magnesium chromium nickel oxide (Mg$_5$CrNi$_2$O$_8$) (P4/mmm, No. 123) by r2SCAN+rVV10 → electronic DOS in a window of about ±0.4 eV centered on the Fermi energy 0.144 states/eV per atom, degree of spin polarisation around E$_F$ -53.56 %, largest on-site spin moment 3.090 μ_B